DFT results

r²SCAN run on Ag2 Ca1 La2 (P4/mbm) finished: average QTAIM charge of La = 1.13 e, average QTAIM charge of Ag = -1.61 e
r²SCAN run on Ac1 Br1 N2 O6 (C2/c) finished: occupation n_6d per Ac atom = 1.1, barycentre of the filled part of the Ac 6d band referenced to the valence band edge Ev = -3.90 eV, occupation n_5f per Ac atom = 0.4, barycentre of the filled part of the Ac 5f band referenced to the valence band edge Ev = -3.23 eV, occupation n_2p per N atom = 1.8, barycentre of the filled part of the N 2p band referenced to the valence band edge Ev = -8.31 eV
HSE run on Ce3 K3 O8 Pu1 (R-3m) finished: size of the largest magnetic moment inside any plutonium atomic sphere = 3.64 μ_B, size of the largest magnetic moment inside any cerium atomic sphere = 0.94 μ_B
r²SCAN run on Al1 Nb8 (Fmmm) finished: ħω_p (intraband, unscreened) = 3.71 eV, lowest of the three principal unscreened plasma energies = 3.22 eV, lowest plasmon frequency = 20.53 eV, plasmonic figure of merit −ε′/ε″ at 633 nm = 0.52, fraction of incident sunlight absorbed by an opaque specimen = 31 %, visible light transmittance of a 10 nm film = 22 %